{"formula": "AgInBi", "sg": "F4̄3m, cubic", "case": "neutral point defect Ag(In), 24-atom supercell", "xc": "DFT-r2SCAN", "remark": "doubtful", "density of electronic states g(E) within roughly 0.4 eV on either side of the Fermi level [states/eV per atom]": 0.477}
{"formula": "MgHgS₂", "sg": "Cm, monoclinic", "xc": "SCAN+rVV10", "remark": "doubtful: it includes the strain energy of another functional's geometry", "E_f [eV/atom]": -0.94}
{"formula": "Nb3WMo4", "sg": "P4/mmm", "case": "Ta substituting for Mo (8-fold site), 6.25% Ta", "xc": "DFT-PBEsol", "density of electronic states g(E) within roughly 0.4 eV on either side of the Fermi level [states/eV per atom]": 0.597}
{"formula": "B8 BaO", "case": "point defect Lu(Ba), dopant: Lu, 6.25%", "xc": "DFT-HSE06", "calculated ε(lowest unoccupied) − ε(highest occupied) [eV]": 0.000}